DFT results

the CH3NH2 adsorbate on Cu(111) was studied in rev-vdW-DF2, where its shortest interfacial N–Cu bond, adsorbate N to surface Cu equals 2.11 Å, its carbon–hydrogen bond length in the adsorbate equals 1.10 Å, its carbon–nitrogen bond length in the adsorbate equals 1.48 Å and its nitrogen–hydrogen bond length in the adsorbate equals 1.03 Å.